First-principles data

Hf3CeO8 in P1 by r2SCAN meta-GGA (remark: signs depend on the cell's orientation) → e11 component of the piezoelectric stress tensor 0.28 C/m2, e12 component of the piezoelectric stress tensor 0.18 C/m2, e13 component of the piezoelectric stress tensor 0.88 C/m2, e14 component of the piezoelectric stress tensor 0.23 C/m2, e15 component of the piezoelectric stress tensor 0.31 C/m2, e16 component of the piezoelectric stress tensor 0.49 C/m2
Aurivillius-phase Nb2Bi2BaO9 by r²SCAN + SOC → undoped electrical conductivity over relaxation time at 900 K 0.00010 ×10¹⁸ per Ω m s